{"formula": "Al at the (11-24)[1-100] symmetric tilt grain boundary of hcp Ru", "case": "optimal segregation site, A = 0.65 nm² per solute atom", "xc": "DFT-r2SCAN", "shortest Al-Ru distance from the solute [Å]": 2.37, "Bader charge of the Al solute [e]": 2.01, "Voronoi volume of the Al solute [Å³]": 14.2}
{"formula": "interfacial Al in the Ru(0001)/Ti-TiN(111) coincidence interface (Ti-terminated TiN)", "case": "lowest-energy site, one solute atom per 1.01 nm², 16:13 surface unit cell match, twist angle 13.9°, TiN strain 0.3% and 0.3%", "xc": "DFT-r2SCAN", "remark": "an idealized interface, with no sites tried inside the TiN", "shortest Al-Ru distance from the solute [Å]": 2.61, "shortest Al-Ti distance from the solute [Å]": 2.79, "Bader charge of the Al solute [e]": 1.38, "Hirshfeld magnetic moment of the Al solute [μB]": 0.00, "Voronoi volume of the Al solute [Å³]": 14.7}